Task: estimate the DFT (PBE) result for CuAu-ordered InGaP2 (space group P-4m2) (on the lattice of InAlP2).
Answer: avg. NN distance r$_{NN}$ 2.445 angstrom and average distance from the Ga site to its 4 nearest neighbors 2.411 angstrom